orthorhombic Ca₅Ge₃O [Fmmm, #69]
functional: GGA-PBEsol
lattice constant a: 10.84 Å
lattice constant b: 10.86 Å
lattice constant c: 14.56 Å

Ca4MgAg3 [P4/mmm], Au substituting for Ag (site 2 of 3), 1 in 12
functional: r²SCAN
lattice constant a: 5.255 Å
lattice constant c: 7.584 Å
mean distance from the doped site to its 14 nearest neighbours: 3.465 Å
change in volume per atom: -0.695 %

ε-FeSi-type nickel monosilicide, substitutional beryllium impurity at the silicon site (Be(Si)), sublattice concentration 1/16
functional: r²SCAN
lattice constant a: 4.441 Å
mean distance from the doped site to its 7 nearest neighbours: 2.396 Å
change in volume per atom: -1.590 %

orthorhombic CeIr₂Sn₂ [Cmme, #67]
functional: GGA-PBEsol
lattice constant a: 6.201 Å
lattice constant b: 6.209 Å
lattice constant c: 10.89 Å